SiH₃Br adsorbate on NbSi₂(101̄2), Si-terminated | detailed balance with unit sticking on r²SCAN+rVV10//rev-vdW-DF2 (remark: the same calculation in rev-vdW-DF2 missed its lab check on binding energies) | log10 of the rate constant for desorption in s⁻¹ at 200 °C 6.0 | log10 of the rate constant for desorption in s⁻¹ at 300 °C 7.9 | log10 of the rate constant for desorption in s⁻¹ at 400 °C 9.1
PtCl2(CO)2 adsorbed on Si-terminated PtSi(011) (axes b < a < c) | detailed balance with unit sticking on optB88-vdW//rev-vdW-DF2 (remark: the same calculation in rev-vdW-DF2 missed its lab check on binding energies; a pose with a barely broken bond is lower; some starts fell apart, so it may be short-lived) | log10 of the rate constant for desorption in s⁻¹ at 200 °C -1.7 | log10 of the rate constant for desorption in s⁻¹ at 300 °C 1.5 | log10 of the rate constant for desorption in s⁻¹ at 400 °C 3.8
CH3NCH2 adsorbed on Ni-terminated δ-Ni2Si(100) (axes b < a < c) | detailed balance with unit sticking on RPBE//rev-vdW-DF2 (remark: the same calculation in rev-vdW-DF2 missed its lab check on binding energies) | log10 of the rate constant for desorption in s⁻¹ at 200 °C 8.8 | log10 of the rate constant for desorption in s⁻¹ at 300 °C 10.0 | log10 of the rate constant for desorption in s⁻¹ at 400 °C 10.9
SiH₃Cl adsorbed on Si-terminated t-WSi₂(112) | detailed balance with unit sticking on r²SCAN+rVV10//rev-vdW-DF2 (remark: the same calculation in rev-vdW-DF2 missed its lab check on binding energies) | log10 of the rate constant for desorption in s⁻¹ at 200 °C 11.8 | log10 of the rate constant for desorption in s⁻¹ at 300 °C 12.2 | log10 of the rate constant for desorption in s⁻¹ at 400 °C 12.5
RuF₄ on the Ru/Si-terminated CsCl-type RuSi(110) surface | detailed balance with unit sticking on rev-vdW-DF2 (remark: this method missed its lab check on binding energies) | log10 of the rate constant for desorption in s⁻¹ at 200 °C -20.2 | log10 of the rate constant for desorption in s⁻¹ at 300 °C -13.4 | log10 of the rate constant for desorption in s⁻¹ at 400 °C -8.6
CH₂CCHCCH* on Mo(111) | detailed balance with unit sticking on rev-vdW-DF2 (remark: this method missed its lab check on binding energies) | log10 of the rate constant for desorption in s⁻¹ at 200 °C -36.7 | log10 of the rate constant for desorption in s⁻¹ at 300 °C -26.7 | log10 of the rate constant for desorption in s⁻¹ at 400 °C -19.8
CH₃I/C54-TiSi₂(111) (Si-terminated) | detailed balance with unit sticking on r²SCAN+rVV10//rev-vdW-DF2 (remark: the same calculation in rev-vdW-DF2 missed its lab check on binding energies) | log10 of the rate constant for desorption in s⁻¹ at 200 °C 9.5 | log10 of the rate constant for desorption in s⁻¹ at 300 °C 10.5 | log10 of the rate constant for desorption in s⁻¹ at 400 °C 11.1
AlFI₂ adsorbate on Al₃Ta(110), Al-terminated | detailed balance with unit sticking on r²SCAN+rVV10//rev-vdW-DF2 (remark: the same calculation in rev-vdW-DF2 missed its lab check on binding energies) | log10 of the rate constant for desorption in s⁻¹ at 200 °C -11.8 | log10 of the rate constant for desorption in s⁻¹ at 300 °C -6.7 | log10 of the rate constant for desorption in s⁻¹ at 400 °C -3.2
HMe-amd adsorbed on Cu(111), HMe-amd: N,N'-dimethylacetamidine | detailed balance with unit sticking on rev-vdW-DF2 (remark: this method missed its lab check on binding energies) | log10 of the rate constant for desorption in s⁻¹ at 200 °C 7.5 | log10 of the rate constant for desorption in s⁻¹ at 300 °C 9.1 | log10 of the rate constant for desorption in s⁻¹ at 400 °C 10.3
adsorbed CH₂CHCCH on Co/Si-terminated CoSi₂(110) | detailed balance with unit sticking on optB88-vdW//rev-vdW-DF2 (remark: the same calculation in rev-vdW-DF2 missed its lab check on binding energies) | log10 of the rate constant for desorption in s⁻¹ at 200 °C -9.2 | log10 of the rate constant for desorption in s⁻¹ at 300 °C -4.3 | log10 of the rate constant for desorption in s⁻¹ at 400 °C -0.8
SiF₃I adsorbate on NiSi₂(111), Si-terminated | detailed balance with unit sticking on rev-vdW-DF2 (remark: this method missed its lab check on binding energies) | log10 of the rate constant for desorption in s⁻¹ at 200 °C 13.3 | log10 of the rate constant for desorption in s⁻¹ at 300 °C 13.7 | log10 of the rate constant for desorption in s⁻¹ at 400 °C 13.9
adsorbed SiI₃CH₂CHCH₂ on Ni/Si-terminated NiSi(111) | detailed balance with unit sticking on r²SCAN+rVV10//rev-vdW-DF2 (remark: the same calculation in rev-vdW-DF2 missed its lab check on binding energies) | log10 of the rate constant for desorption in s⁻¹ at 200 °C -2.1 | log10 of the rate constant for desorption in s⁻¹ at 300 °C 1.8 | log10 of the rate constant for desorption in s⁻¹ at 400 °C 4.5
CH3C(O)CHCCH2 adsorbed on Al/Sc-terminated Al3Sc(111) | detailed balance with unit sticking on rev-vdW-DF2 (remark: this method missed its lab check on binding energies) | log10 of the rate constant for desorption in s⁻¹ at 200 °C -14.8 | log10 of the rate constant for desorption in s⁻¹ at 300 °C -8.8 | log10 of the rate constant for desorption in s⁻¹ at 400 °C -4.7
AlH3(N(CH3)3) adsorbed on Al-terminated γ-TiAl(110) | detailed balance with unit sticking on rev-vdW-DF2 (remark: this method missed its lab check on binding energies) | log10 of the rate constant for desorption in s⁻¹ at 200 °C -1.9 | log10 of the rate constant for desorption in s⁻¹ at 300 °C 1.5 | log10 of the rate constant for desorption in s⁻¹ at 400 °C 3.9
SiCl₄ adsorbed on the Si-terminated TiSi(210) surface (b < c < a) | detailed balance with unit sticking on optB88-vdW//rev-vdW-DF2 (remark: the same calculation in rev-vdW-DF2 missed its lab check on binding energies) | log10 of the rate constant for desorption in s⁻¹ at 200 °C 9.4 | log10 of the rate constant for desorption in s⁻¹ at 300 °C 10.4 | log10 of the rate constant for desorption in s⁻¹ at 400 °C 11.1
Si₂Cl₆ adsorbed on the Si-terminated HfSi(210) surface (b < c < a) | detailed balance with unit sticking on r²SCAN+rVV10//rev-vdW-DF2 (remark: the same calculation in rev-vdW-DF2 missed its lab check on binding energies; a pose with a barely broken bond is lower; some starts fell apart, so it may be short-lived) | log10 of the rate constant for desorption in s⁻¹ at 200 °C 2.5 | log10 of the rate constant for desorption in s⁻¹ at 300 °C 5.0 | log10 of the rate constant for desorption in s⁻¹ at 400 °C 6.8
adsorbed NH₃ on Hf/N-terminated HfN(100) | detailed balance with unit sticking on RPBE//rev-vdW-DF2 (remark: the same calculation in rev-vdW-DF2 missed its lab check on binding energies; the program warned about an electronic state) | log10 of the rate constant for desorption in s⁻¹ at 200 °C 9.6 | log10 of the rate constant for desorption in s⁻¹ at 300 °C 10.5 | log10 of the rate constant for desorption in s⁻¹ at 400 °C 11.1
RuCp2 adsorbed on Al-terminated RuAl(100) | detailed balance with unit sticking on r²SCAN+rVV10//rev-vdW-DF2 (remark: the same calculation in rev-vdW-DF2 missed its lab check on binding energies) | log10 of the rate constant for desorption in s⁻¹ at 200 °C 10.0 | log10 of the rate constant for desorption in s⁻¹ at 300 °C 10.9 | log10 of the rate constant for desorption in s⁻¹ at 400 °C 11.6
IrO₃* on Ir(111) | detailed balance with unit sticking on optB88-vdW//rev-vdW-DF2 (remark: the same calculation in rev-vdW-DF2 missed its lab check on binding energies) | log10 of the rate constant for desorption in s⁻¹ at 200 °C -14.6 | log10 of the rate constant for desorption in s⁻¹ at 300 °C -9.0 | log10 of the rate constant for desorption in s⁻¹ at 400 °C -5.0
AlH₃(N(CH₃)₃) on IrAl(110) terminated by both Al and Ir | detailed balance with unit sticking on rev-vdW-DF2 (remark: this method missed its lab check on binding energies) | log10 of the rate constant for desorption in s⁻¹ at 200 °C -21.1 | log10 of the rate constant for desorption in s⁻¹ at 300 °C -14.5 | log10 of the rate constant for desorption in s⁻¹ at 400 °C -9.9
CH3CH2CH3 adsorbed on Ru(0001) | detailed balance with unit sticking on rev-vdW-DF2 (remark: this method missed its lab check on binding energies) | log10 of the rate constant for desorption in s⁻¹ at 200 °C 11.1 | log10 of the rate constant for desorption in s⁻¹ at 300 °C 11.7 | log10 of the rate constant for desorption in s⁻¹ at 400 °C 12.1
adsorbed TiF₄ on Si/Ti-terminated Ti₅Si₃(0001) | detailed balance with unit sticking on optB88-vdW//rev-vdW-DF2 (remark: the same calculation in rev-vdW-DF2 missed its lab check on binding energies; the program warned about an electronic state) | log10 of the rate constant for desorption in s⁻¹ at 200 °C -9.3 | log10 of the rate constant for desorption in s⁻¹ at 300 °C -4.8 | log10 of the rate constant for desorption in s⁻¹ at 400 °C -1.6
AlH₂F* on Rh(111) | detailed balance with unit sticking on r²SCAN+rVV10//rev-vdW-DF2 (remark: the same calculation in rev-vdW-DF2 missed its lab check on binding energies; a bond is so stretched that an adsorbate may be little more than its pieces; the slab's lower magnetic state isn't used) | log10 of the rate constant for desorption in s⁻¹ at 200 °C -26.8 | log10 of the rate constant for desorption in s⁻¹ at 300 °C -19.3 | log10 of the rate constant for desorption in s⁻¹ at 400 °C -14.1
adsorbed CH₃C(CH₂)NH₂ on Al/Ni-terminated NiAl(110) | detailed balance with unit sticking on rev-vdW-DF2 (remark: this method missed its lab check on binding energies) | log10 of the rate constant for desorption in s⁻¹ at 200 °C 7.9 | log10 of the rate constant for desorption in s⁻¹ at 300 °C 9.4 | log10 of the rate constant for desorption in s⁻¹ at 400 °C 10.4